Within r2SCAN on HSE06 geometries, a defect pair of Cl substituting for C and vanadium substituting for Si in 4H-SiC (4H polytype, charge -1, spin 3/2, on the hexagonal site of C and the hexagonal site of Si, about Cs symmetry, nucleus: Si with 4 C at 1.85 to 1.90 Å, 2.78 Å from the atom with the most spin, mean of 2 alike) (remark: the isotropic part lacks core polarization) is found to have a ²⁹Si a_iso of -8.08 MHz and a ²⁹Si anisotropic hyperfine parameter b (with A∥ = a + 2b) of 0.80 MHz.